First-principles data

HfSiS (P4/nmm), +2% biaxial strain in the (001) plane; MACE-MPA-0 (machine-learned potential) (remark: without LO-TO splitting); highest zone-center phonon frequency 301 cm⁻¹
Ca₂Mn₂Ni₅F₁₈ (No. 2); PBE+U; lattice constant a 6.746 Å; lattice constant b 7.185 Å; lattice constant c 7.701 Å
hafnium silicate (No. 65), under biaxial strain of +2.4% in the (001) plane, other dimensions fixed; DFT-HSE06; calculated smallest direct gap 3.298 eV
TiV3O8 (P2/m); SevenNet-0 (machine-learned potential); volume 10 Å³ per atom
In₂Ga₃N₅ (No. 160); DFT-PBEsol; formation energy -0.3 eV per atom
BaMnPbBi (Imm2), +1.2% uniaxial strain along [001]; DFT-PBE; lattice constant a 4.541 Å; lattice constant b 4.636 Å; lattice constant c 25.19 Å; density 7.620 g/cm³; mean distance to the nearest neighbour 3.126 Å; shortest distance from Ba to its first shell of neighbours 3.576 Å
B2 TiRu (No. 221); DFT-PBE; density of states within about 0.2 eV of the Fermi level 0.257 states/eV per atom; mean Fermi velocity 7.063 10⁵ m/s
Ti₂CO (No. 166), (112̄0) plane strained biaxially by +2%; DFT-PBE; volume 10 Å³ per atom
InAlP₂ (No. 115); DFT-PBEsol; energy relative to the R3m order -13.47 meV/atom
ThPd2Si2 (I4/mmm), +0.8% biaxial strain in the (001) plane; SevenNet-l3i5 (machine-learned potential) (remark: without LO-TO splitting); highest zone-center phonon frequency 404 cm⁻¹
NbW₃S₇Se (No. 8), uniaxial strain ∥ [100]: +1%; PBE+D3(BJ); longest distance from W to its first shell of neighbours 2.542 Å; mean transverse strain -0.089 %
Tl₂PbSnIBr₅ (No. 47); DFT-PBEsol; volume 39 Å³ per atom
Ag₂ClBr (No. 123); PET-MAD-S 1.6 (machine-learned potential); formation energy -0.4 eV per atom
Pb₄SSe₂Te (No. 8); DFT-PBEsol; volume 29 Å³ per atom
beta-NiMn, [001], [110] shear strain component = +4.5%; WC; density of states within about 0.2 eV of the Fermi level 0.750 states/eV per atom; spin polarisation near the Fermi level -64.38 %; largest spin moment on one atom 3.428 μB; energy relative to the unstrained cell 8.655 meV/atom; shear stress 5.257 GPa
TeMoO₆ (No. 123), 10 GPa; DFT-PBE; change in volume -4.539 %
TaNbW₂ (No. 47); WC; calculated band gap 0.0 eV
Rb₂PbSnCl₆ (No. 123); DFT-PBE; calculated smallest direct gap 1.421 eV
vanadium dioxide (No. 136), in the unit cell of SnO₂; DFT-PBEsol (remark: without LO-TO splitting); highest zone-center phonon frequency 436 cm⁻¹ [expt.: unstrained VO2 (low-temperature phase, P21/c): highest zone-centre phonon 710 cm⁻¹ (infrared-active, E perpendicular to a_m, infrared spectroscopy)]
monoclinic barium bismuthate (No. 12); PBE+D3(BJ); calculated band gap 0.0 eV
HfSiC₂ (No. 160), (0001) plane strained biaxially by -2%; rev-vdW-DF2; energy relative to the unstrained cell 11.31 meV/atom; mean in-plane stress, positive in tension -7.148 GPa
Sr₂NiCoO₆ (No. 123), (100) plane strained biaxially by -1.2%; DFT-PBE; net magnetic moment 0.4 μB per atom
VAg₃ (No. 221); DFT-PBEsol; net magnetic moment 0.9 μB per atom
Nb₄Co₂B (No. 227); DFT-PBE; volume 15 Å³ per atom
Sn4SSe3 (P4/mmm); DFT-PBEsol; volume 26 Å³ per atom
B6P (R-3m), +1% uniaxial strain along [0001], other dimensions held; DFT-PBE; mean distance to the nearest neighbour 1.775 Å; shortest distance from B to its first shell of neighbours 1.751 Å; longest distance from B to its first shell of neighbours 1.919 Å
In₄Se₃S (No. 156); PBE+D3(BJ); mean distance to the nearest neighbour 2.624 Å; lattice constant a 3.986 Å; mean distance from the In site to its 4 nearest neighbours 2.664 Å
MnTe (P63/mmc); DFT (LDA); largest spin moment on one atom 4.184 μB [expt.: ordered moment 5 μB (NiAs type, for Mn)]
CsSnCl₂Br (No. 123), (001) plane strained biaxially by +2%; SCAN; energy relative to the unstrained cell 5.150 meV/atom; mean in-plane stress, positive in tension 1.172 GPa
CdSn₂Se₂Te (No. 5), ordered C2 structure with 50% unlike-atom pairs; rev-vdW-DF2; density of states within about 0.4 eV of the Fermi level 0.128 states/eV per atom; highest zone-centre vibration of the computed cell 134.5 cm⁻¹; energy relative to the Imm2 order -1.250 meV/atom
CoNi₃GeSi₃ (No. 6); PET-OMat-S (machine-learned potential); bulk modulus 164 GPa
CdZn₄O₅ (No. 119), in the unit cell of MgZn₄O₅; LAK; calculated band gap 1.0 eV